ordered Mg0.75Zn0.25O (space group Pm-3m)
functional: PBE
energy relative to the R-3m structure: -2.99 meV/atom

antimony (space group Im-3m)
functional: MS2
remark: doubtful: it includes the strain energy of another functional's geometry
energy relative to the R-3m structure: 150.3 meV/atom

SnGe (space group F-43m)
functional: GFN1-xTB (tight binding)
energy relative to the R-3m structure: -67.95 meV/atom